First-principles data

HSE gives MgZn4Se8O20 [P1, no. 1] a calculated minimum direct band gap of 3.30 eV and a calculated fundamental gap including spin–orbit effects of 3.28 eV.
r²SCAN gives V2CrGa intermetallic [Ama2, no. 40] a number of electrons in occupied 4p states per Ga atom of 2.7 and a Ga 4p-band center vs. EF (occupied states) of -2.99 eV.
HSE predicts that rubidium gold hydride (Rb3AuH4) [Pmmn, no. 59] has a calculated band-gap energy of 2.84 eV.
r²SCAN+rVV10 predicts that manganese titanium sulfide (Mn2TiS6) [C2/m, no. 12] has a mean atomic volume of 18.9 Å³ per atom.
r²SCAN gives Cs2MgSn intermetallic [Cmcm, no. 63] a bulk modulus B0 of 12 GPa.
r²SCAN gives ScMgZrZn intermetallic [F-43m, no. 216] a ⟨q_Bader⟩(Sc) of 1.28 e, a ⟨q_Bader⟩(Mg) of 1.02 e, a ⟨q_Bader⟩(Zr) of -0.04 e and a ⟨q_Bader⟩(Zn) of -2.27 e.
r²SCAN predicts that neodymium cobalt boride (Nd3Co13B2) [P6/mmm, no. 191] has an average Bader volume of Nd of 17.6 Å^3, an average Bader volume of Co of 13.0 Å^3 and an average Bader volume of B of 8.5 Å^3.
r²SCAN+rVV10 predicts that Y6AuTe5 [C2/m] has an Y 4d projected DOS at the Fermi level (states/eV per Y atom) of 0.42, an Au 5d projected DOS at the Fermi level (states/eV per Au atom) of 0.089, a Te 5s projected DOS at the Fermi level (states/eV per Te atom) of 0.003 and a Te 5p projected DOS at the Fermi level (states/eV per Te atom) of 0.050.
r²SCAN predicts that YZr3 intermetallic [Pmmn, no. 59] has a calculated band-gap energy of 0.00 eV.
r²SCAN gives Fe2ZrAl [Fm-3m] a 400–700 nm absorption cross section per volume of a sphere in water in the small-particle limit of 13 μm²/μm³ and a 700–1350 nm absorption cross section per volume of a sphere in water in the small-particle limit of 5.1 μm²/μm³.
HSE gives Sr2CrReO6 [Fm-3m] a max. abs. magnetic moment per Cr atom (within atomic spheres) of 2.32 μB and a max. abs. magnetic moment per Re atom (within atomic spheres) of 0.90 μB.
r²SCAN+rVV10 shifted to the HSE06 gap gives Na2PbI4 [Cmmm] a refractive index extrapolated to infinite wavelength of 2.13, an ε_inf of 4.55, an optical constant n at 589 nm of 2.25, a long-wavelength refractive-index anisotropy of 0.016, an optical anisotropy Δn (589 nm) of 0.023 and an Abbe value of 13.